Simulation summary

HSE06+D3 gives chalcopyrite BeSiAs2 (space group I-42d) an E_f of -0.28 eV/atom.
r²SCAN predicts that Sr16Sc15SbO40 (space group Cm) has an E_f of -3.33 eV/atom.
r2SCAN+rVV10 predicts that orthorhombic Rb₂Se₃ (space group Cmc2₁) has an E_f of -0.96 eV/atom.
r2SCAN+rVV10 gives rhombohedral NaSbSe₂ (space group R3̄m) an E_f of -0.73 eV/atom.
r2SCAN+rVV10 predicts that Ni2SnTe2 (space group P63/mmc) has an E_f of -0.29 eV/atom.
r²SCAN predicts that orthorhombic VHfSi (space group Pnma) has an E_f of -0.77 eV/atom.
r²SCAN gives tetragonal Y₄As₃Se (space group I4/mmm) an E_f of -1.93 eV/atom.
optB86b-vdW gives orthorhombic SiAsS (space group Pnna) an E_f of -0.37 eV/atom.
r²SCAN predicts that monoclinic CdAg₂SiSeS₃ (space group Cm) has an E_f of -0.53 eV/atom.
r²SCAN gives NbRhSi (space group Pnma) an E_f of -0.93 eV/atom.
r2SCANh gives YSc17Ir6O36 (space group P1) an E_f of -3.08 eV/atom.
r²SCAN predicts that Ba3Ru2O9 (space group R-3c) has an E_f of -2.04 eV/atom.
r2SCAN+rVV10 gives ScGaO3 (space group C2/m) an E_f of -3.02 eV/atom.
rev-vdW-DF2 gives rhombohedral Pt₁₁AsS₂₄ (space group R3̄) an E_f of -0.38 eV/atom.
r2SCAN+rVV10 predicts that orthorhombic NdLaTe₃ (space group Pnma) has an E_f of -1.82 eV/atom.
r²SCAN gives tetragonal Ag₅Mg₂Li₂ (space group I4/mmm) an E_f of -0.16 eV/atom.